First-principles data

## gaseous LaCl2(OtBu), name: (tert-butoxo)dichlorolanthanum
ωB97M-V without VV10//ωB97X-D3(BJ) results
remark: not checked against measurements
mean static electronic polarizability: 19.0 Å³

## gaseous Mg(NHMe)(NEtMe), name: (ethylmethylamido)(methylamido)magnesium
ωB97M-V without VV10//ωB97X-D3(BJ) results
remark: not checked against measurements
mean static electronic polarizability: 14.2 Å³

## gaseous S(NHMe)(NEtMe), name: (ethylmethylamido)(methylamido)sulfur
ωB97M-V without VV10//ωB97X-D3(BJ) results
remark: not checked against measurements
mean static electronic polarizability: 13.6 Å³

## gaseous Nb(O)HEt2, name: diethylhydridooxoniobium
ωB97M-V without VV10//ωB97X-D3(BJ) results
remark: not checked against measurements
mean static electronic polarizability: 14.4 Å³

## gaseous ZrCl3(hmds), name: (bis(trimethylsilyl)amido)trichlorozirconium
ωB97M-V without VV10//ωB97X-D3(BJ) results
remark: not checked against measurements
mean static electronic polarizability: 30.9 Å³

## gaseous TeMe(OSiMe3), name: methyl(trimethylsiloxo)tellurium
ωB97M-V without VV10//ωB97X-D3(BJ) results
remark: not checked against measurements
mean static electronic polarizability: 17.6 Å³

## gaseous MnCp(CO)2(CNMe), name: dicarbonyl(cyclopentadienyl)(methyl isocyanide)manganese
ωB97M-V without VV10//ωB97X-D3(BJ) results
remark: not checked against measurements
mean static electronic polarizability: 21.3 Å³